Computed values

r²SCAN run on beta-silicon nitride (No. 176), substitutional Hf on the Si site, M_tot = 0 μ_B at q = 0, M_tot = 1 μ_B at q = -1 (remark: this method missed its lab check) finished: (0/1-) defect level above the top of the valence band = 4.07 eV, (0/1-) defect level below the bottom of the conduction band = 0.91 eV
optB88-vdW//rev-vdW-DF2 run on Si* + Ta(CH3)3Cl2* → SiCl* + Ta(CH3)3Cl* on Si-terminated TaSi2(10-12) (remark: the same calculation in rev-vdW-DF2 missed its lab check; a lower path, on which other bonds change too, may exist) finished: energy barrier measured from the isolated adsorbed reactants = 1.44 eV
harmonic transition-state theory on r2SCAN+rVV10//rev-vdW-DF2 run on the reaction SiH2I2* → SiH2I* + I* on Si-terminated IrSi(011) (axes b < a < c) (remark: the same calculation in rev-vdW-DF2 missed its lab check on barriers; it probably has a faster way to split; the saddle is mainly another motion than the bond's breaking; further bonds break past the saddle) finished: log10 k_fwd (s⁻¹) at 200 °C = 9.5, log10 k_fwd (s⁻¹) at 300 °C = 10.0, log10 k_fwd (s⁻¹) at 400 °C = 10.3, log10 of the reverse rate coefficient in s⁻¹ per surface site at 300 °C, for unit coverages of the reacting species = -8.8, reactive sticking coefficient at 300 °C (log10) = -0.1
transition-state theory on rev-vdW-DF2//r2SCAN+rVV10 run on clean molybdenum (110) surface, bis(cyclopentadienyl)ruthenium adsorbed, 1.12 nm² slab cell, gas phase at 10 Pa (remark: this method missed its lab check on desorption; crowded by its periodic images; the adsorbed molecule has a nearly broken bond) finished: log10 of the equilibrium fractional coverage of the molecular (non-dissociated) precursor state at 250 °C, ignoring its reactions = 0.0